First-principles data

- monoclinic La3Pd4Zn2 (C2/m, #12): DFT-r2SCAN zinc 3d occupation number per atom 10, barycentre of the filled part of the Zn 3d band referenced to the Fermi energy -7.29 eV
- Sr3LuIrO6 (R-3c): DFT-HSE06 calculated energy band gap 3.8 eV
- orthorhombic CrAsSe3 (Pnma, #62): r²SCAN+rVV10 ⟨μ_spin(Cr)⟩ including induced moments 3 μ_B
- NiCo2O6 (Cmce): r²SCAN+U+rVV10 (remark: elastically unstable) C44 -6.7 GPa, C55 21.0 GPa, C66 133 GPa
- B2 ScAg (Pm-3m): DFT-r2SCAN unscreened Drude plasma energy 5.38 eV, lowest plasmon energy 3.92 eV, width of the transparency window above the plasmon 0.00 eV, plasmonic FOM (−Re ε/Im ε) at 633 nm 0.31, solar absorptance of an opaque sample 42 %, luminous transmittance of a 10 nm thick film 52 %
- garnet-type Na3Ga3Te2O12: DFT-r2SCAN splitting of the top two valence bands 0.00 eV
- tetragonal Y4NiRu3 (I4/mmm, #139): DFT-r2SCAN compression modulus 109 GPa
- trigonal CoNbTe2 (P3m1, #156): r²SCAN+rVV10 electron effective mass m* 1.10 m_0
- cubic NbNiRuZn (F-43m, #216), 99Ru Mössbauer effect: DFT-r2SCAN δ_IS (Ru, rel. to Ru metal) -0.10 mm/s, Mössbauer quadrupole coupling of ruthenium 0.00 mm/s
- C10H15N3O8 (P1): r²SCAN+rVV10 linear pressure coefficient of E_g -29.5 meV/GPa, calculated change in band gap per unit volumetric strain 0.51 eV, calculated volume deformation potential of the minimum direct band gap 0.51 eV, K 17.3 GPa
- triclinic SrCa7Mn5Ti3O23 (P1, #1): r²SCAN+U mean Bader atomic volume of strontium 14.8 Å^3, mean Bader atomic volume of calcium 11.4 Å^3, mean Bader atomic volume of manganese 7.4 Å^3, mean Bader atomic volume of titanium 7.0 Å^3, mean Bader atomic volume of oxygen 12.4 Å^3
- monoclinic La3RuSn (Pm, #6): DFT-r2SCAN shortest La–Ru distance 2.37 Å, smallest ruthenium–ruthenium separation d_min 2.58 Å, shortest La–Sn distance 3.22 Å